First-principles data

At the r2SCAN meta-GGA level, W3CrO12 (Cm) (+2% (001) biaxial strain) shows a lattice constant a of 10.88 Å, a lattice constant b of 10.93 Å, a lattice constant c of 3.751 Å, a density of 5.925 g/cm³, a mean distance to the nearest neighbour of 1.761 Å and a shortest distance from W to its first shell of neighbours of 1.746 Å.
At the r2SCAN meta-GGA level, pyrite PtP2 shows a lattice constant a of 5.722 Å, a density of 9.111 g/cm³ and a mean distance to the nearest neighbour of 2.252 Å. Experimentally, it has a = 5.696 Å (Guinier X-ray powder diffraction) and a density of 9.01 g/cm³.